{"compound": "WS2", "system": "phosphorus atom occupying a sulfur lattice site in a sheet, 1 out of 24", "method": "PBEsol", "remark": "doubtful", "total magnetic moment per cell [μ_B]": 0.353, "largest atomic spin magnetic moment [μ_B]": 0.031}
{"compound": "half-Heusler ScPdSb", "system": "titanium atom occupying a scandium lattice site, 1 out of 8", "method": "PBEsol", "remark": "doubtful", "total magnetic moment per cell [μ_B]": 0.315, "largest atomic spin magnetic moment [μ_B]": 0.134}
{"compound": "YScIn2N4", "space_group": "R3m", "system": "oxygen atom occupying a nitrogen lattice site (next to 3 In and 3 Sc), 25% O doping", "method": "PBEsol", "remark": "doubtful", "total magnetic moment per cell [μ_B]": 0.258, "largest atomic spin magnetic moment [μ_B]": 0.069}
{"compound": "Hf2TiSe6", "space_group": "P-3m1", "system": "vanadium atom occupying a titanium lattice site, 1 out of 4", "method": "HSE06+D3(BJ)-ATM", "total magnetic moment per cell [μ_B]": 1.735, "largest atomic spin magnetic moment [μ_B]": 1.725}
{"compound": "W2S3Se", "space_group": "P3m1", "system": "iron atom occupying a tungsten lattice site (next to 6 S), 1-in-8 doping, with +1% equibiaxial strain parallel to (0001)", "method": "LDA", "total magnetic moment per cell [μ_B]": 2, "largest atomic spin magnetic moment [μ_B]": 1.703}
{"compound": "ZnSe", "space_group": "I-4m2", "system": "indium atom occupying a zinc lattice site, doped with 6.25% indium and biaxially strained by -1% in the (001) plane", "method": "WC", "total magnetic moment per cell [μ_B]": 0.923, "largest atomic spin magnetic moment [μ_B]": 0.134}
{"compound": "WMoS2Te2", "space_group": "P-6m2", "system": "chlorine atom occupying a sulfur lattice site, 1 out of 8", "method": "rev-vdW-DF2", "remark": "doubtful", "total magnetic moment per cell [μ_B]": 0.115, "largest atomic spin magnetic moment [μ_B]": 0.038}
{"compound": "MgZnSn2O6", "space_group": "R3", "system": "neutral antisite zinc on the tin sublattice (site 2 of 2), 40 atoms per supercell", "method": "PBEsol", "total magnetic moment per cell [μ_B]": 2, "largest atomic spin magnetic moment [μ_B]": 0.189}